Calculated properties

According to EAM (force field), monoclinic Ta5Pt [C2/m] (under biaxial strain of +1.5% in the (100) plane) has an energy relative to the unstrained cell of 4.736 meV/atom and a mean in-plane stress, positive in tension of 2.840 GPa.
According to PET-MAD-S 1.6 (machine-learned potential), orthorhombic SrCaPt2Al [Imm2] has a shear modulus (Hill average) of 36.35 GPa, a Young's modulus (Hill average) of 92.39 GPa, a Poisson's ratio (Hill average) of 0.271, a longitudinal speed of sound in a polycrystal of 3.803 km/s, a transverse speed of sound in a polycrystal of 2.132 km/s and an elastic Debye temperature of 249.8 K.